As$_2$K$_3$MnO$_8$ (C2/m, no. 12); r2SCAN+U; calculated electronic band gap 1.52 eV
costibite CoSbS (Pmn21); DFT (r2SCAN); interband contribution to ε$_2$ at 3 eV 16; interband contribution to ε$_2$ at 5 eV 11
gallium chromium sulfide (GaCr$_3$S$_6$) (P3m1, no. 156); DFT (r2SCAN); Ga 4s orbital occupancy per atom 1.0; Ga 4s-band center vs. E$_F$ (occupied states) -8.89 eV; Ga 4p orbital occupancy per atom 1.6; Cr 3d orbital occupancy per atom 4.7; Cr 3d-band center vs. E$_F$ (occupied states) -2.60 eV; S 3p orbital occupancy per atom 4.6
BGeLa$_2$Pd$_6$ (R-3m, no. 166); DFT (r2SCAN); intraband plasma frequency 2.89 eV; root-mean-square Fermi velocity 2.87 ×10⁵ m/s; figure of merit ρ$_{0λ}$ 19.0 ×10⁻¹⁶ Ω m²; lowest free-carrier plasma energy 2.27 eV; largest principal plasma frequency 3.83 eV; product of bulk resistivity and mean free path (ρ$_{0λ}$) along the optimal axis 11.2 ×10⁻¹⁶ Ω m²